Q: What does r2SCAN+D3(BJ) give for a sheet of In2Ga4Te3Se3 (Cm) (2 layers)?
A: The hole conductivity effective mass (directional harmonic mean) is 0.930 m_e.

Task: estimate the r2SCAN result for RhW (P4/mmm).
Answer: N(E) within ~0.2 eV of E_F 0.458 states/eV per atom and avg. Fermi velocity v_F 7.557 10⁵ m/s

Q: What does HISS give for a neutral vacant O site (Va_O) in PtRuBaO6 (P312) (cell size N_atoms = 27)?
A: The M_tot per cell is 6 μB and the max. atomic spin moment m_s is 1.856 μB.

Task: estimate the PBEsol result for Ta at the vanadium position (Ta_V) in MAX-phase GaV2C (6.25% Ta doping).
Answer: N(E) within ~0.4 eV of E_F 0.554 states/eV per atom

Task: estimate the MACE-MPA-0 (machine-learned potential) result for FeAl2V (Fmmm) (remark: doubtful: the cell and its end members may not have kept one structure).
Answer: enthalpy of mixing ΔH_mix from the I4/mmm end members VAl3 and VFe3 1.764 meV per atom

Task: estimate the r2SCAN result for the (101) surface of TaRh (P4/mmm) (4.6 Å film).
Answer: work function φ 4.66 eV

Task: estimate the vdW-DF-C09 result for Pt at the Mg position (Pt_Mg) in zinc-blende MgSe (F-43m) (substitution level 1/27).
Answer: M_tot per cell 2 μB and max. atomic spin moment m_s 1.018 μB

Task: estimate the r2SCAN+SOC result for CaMg6Y (P-6m2).
Answer: N(E) within ~0.4 eV of E_F 0.645 states/eV per atom

Task: estimate the r2SCAN result for La3CaSe4 (Cmmm).
Answer: unit-cell parameter a 8.602 angstrom, cell parameter along the b axis 12.13 angstrom and cell parameter along the c axis 4.279 angstrom

Q: What does r2SCAN+rVV10 give for Pd at the Mg position (Pd_Mg) (3-fold site) in low-pressure Mg3BN3 (substitution level 1/24)?
A: The energy of substitution is 3.99 eV.

Task: estimate the PBEsol+DMFT result for a WTiO3(1 0 0) slab (C2/m) (thickness t = 5.2 Å).
Answer: calculated energy band gap 0.00 eV

Task: estimate the r2SCAN result for NiPt2Ti2ZrGe3 (Cm).
Answer: average volume per atom 17.3 Å3/atom

Task: estimate the r2SCAN+D3(BJ) result for In4Sb2Te9 (C2/m).
Answer: E_form -0.30 eV per atom

Task: estimate the PBEsol result for HfSi2 (C2/c).
Answer: unit-cell parameter a 3.651 angstrom, cell parameter along the b axis 14.35 angstrom and cell parameter along the c axis 3.634 angstrom

Q: What does rVV10 give for a 2D sheet of GaCl (C2/m) (thickness 1 layer)?
A: The calculated E_g (direct) is 0.420 eV.

Q: What does r2SCAN give for a neutral vacant Ga site (Va_Ga) (site 5 of 5) in AlGa5NP5 (Pm) (cell size N_atoms = 24) (remark: doubtful: the moment doesn't fit the electron count, so bands are partly filled on this k-mesh)?
A: The M_tot per cell is 2.014 μB and the max. atomic spin moment m_s is 0.421 μB.

Q: What does MACE-MPA-0 (machine-learned potential) give for a NiHf2Ge2(0 0 1) slab (C2/m) (thickness t = 8.5 Å)?
A: The γ_surf is 1.59 J m⁻².

Task: estimate the LDA result for a Ga2InBAs4(0 1 0) slab (Cm) (thickness t = 5.9 Å).
Answer: ionization energy 5.22 eV

Task: estimate the MACE-MPA-0 (machine-learned potential) result for NbSr2N3 (C2/c).
Answer: E_form -1.11 eV per atom

Task: estimate the LDA result for a 2D sheet of NbF4 (I4/mmm) (thickness 1 layer) (remark: doubtful: the average over energy may be far from the value at the Fermi level itself, and can even change the other way).
Answer: N(E) within ~0.2 eV of E_F 0.564 states/eV per atom

Q: What does r2SCAN+rVV10 give for Ga at the Al position (Ga_Al) in AlMnF5 (Cmcm) (substitution level 1/6)?
A: The M_tot per cell is 30 μB and the max. atomic spin moment m_s is 4.361 μB.

Q: What does PBEsol give for B20 CrGe?
A: The N(E) within ~0.2 eV of E_F is 0.974 states/eV per atom, the electron spin polarization in an energy window around E_F is 29.05 % and the max. atomic spin moment m_s is 0.772 μB.

Task: estimate the r2SCAN-L result for S at the P position (S_P) (6-fold site) in AuKRbP (Amm2) (substitution level 1/8).
Answer: calculated largest gap near E_F 1.031 eV and calculated energy gap between occupied and unoccupied states 0.000 eV

Task: estimate the PBEsol result for a (001) slab of Pb8Te (t ≈ 10 Å, outermost Pb atoms replaced with Ge).
Answer: work function φ 4.58 eV